First-principles data

| compound | system | method | remark | Eth (thermochemical, 0 K) [eV] |
|---|---|---|---|---|
| gas-phase ion-pair formation e⁻ + As(vinyl) → As⁻ + C2H3⁺ + e⁻ | - | PBE0-D3(BJ)//ωB97X-D3(BJ) | not checked against measurements | 10.83 |
| ionizing collision of an electron with a free SiF3(NH2) molecule producing SiF2(NH2) + F⁺ + 2e | - | PBE0-D3(BJ)//ωB97X-D3(BJ) | not checked against measurements | 24.18 |
| the gas-phase dissociative electron attachment e⁻ + nBuSH → nBu + SH⁻ | parent molecule: 1-butanethiol | PBE0-D3(BJ)//ωB97X-D3(BJ) | not checked against measurements | 0.89 |
| gas-phase dissociative ionization e⁻ + Sc(OMe)2 → Sc(OMe)⁺ + OCH3 + 2 e⁻ | - | r²SCAN-D4//ωB97X-D3(BJ) | not checked against measurements | 10.51 |
| gas-phase DI process e⁻ + MgBr(NH2) → 2e⁻ + MgBr⁺ + NH2 | - | B2GP-PLYP-D3(BJ)//ωB97X-D3(BJ) | not checked against measurements | 11.10 |
| the gas-phase dissociative ionization e⁻ + AlMe2(SiCl3) → AlMe(SiCl3)⁺ + CH3 + 2 e⁻ | - | B2GP-PLYP-D3(BJ)//ωB97X-D3(BJ) | not checked against measurements | 9.99 |
| gas-phase ion-pair formation e⁻ + AsCl2(OtBu) → AsCl2⁻ + OtBu⁺ (rearranged) + e⁻ | - | PBE0-D3(BJ)//ωB97X-D3(BJ) | not checked against measurements; a ground state's spin is unsure | 7.23 |
| the gas-phase dissociative electron attachment e⁻ + SiF(NH2) → SiF + NH2⁻ | - | B2GP-PLYP-D3(BJ)//ωB97X-D3(BJ) | not checked against measurements | 3.93 |
| electron-impact ion-pair formation from gas-phase SiH2FBr giving SiH2F⁺ and Br⁻ | - | CCSD(T)//ωB97X-D3(BJ) | not checked against measurements | 8.90 |
| gas-phase ion-pair formation e⁻ + SeHPh → SePh⁺ + H⁻ + e⁻ | - | B2GP-PLYP-D3(BJ)//ωB97X-D3(BJ) | not checked against measurements | 10.68 |
| gas-phase dissociative electron attachment e⁻ + TaF4(OSiMe3) → TaF3(OSiMe3)⁻ + F | - | ωB97M-V//ωB97X-D3(BJ) | not checked against measurements | 4.46 |
| the gas-phase dissociative ionization e⁻ + Ta(NtBu)H → TaH + NtBu⁺ (rearranged) + 2 e⁻ | - | r²SCAN-D4//ωB97X-D3(BJ) | not checked against measurements; a ground state's spin is unsure; lacks the spin-orbit correction | 12.09 |
| gas-phase dissociative ionization e⁻ + HfMe(OMe) → Hf(OMe) + CH3⁺ + 2 e⁻ | - | r²SCAN-D4//ωB97X-D3(BJ) | not checked against measurements | 12.79 |
| e + HC3N → N + CHCC+ + 2e (dissociative ionization, gas phase) | parent molecule: cyanoacetylene | ωB97M-V//ωB97X-D3(BJ) | - | 17.51 |
| gas-phase ion-pair formation e⁻ + RhCp(CO)(CNMe) → RhCp(CO)⁺ + CNMe⁻ (as loosely held pieces) + e⁻ | CNMe: methyl isocyanide | B2GP-PLYP-D3(BJ)//ωB97X-D3(BJ) | not checked against measurements | 9.64 |
| gas-phase dissociative electron attachment e⁻ + GaMe2Cl → GaMe2 + Cl⁻ | - | PBE0-D3(BJ)//ωB97X-D3(BJ) | not checked against measurements | 1.14 |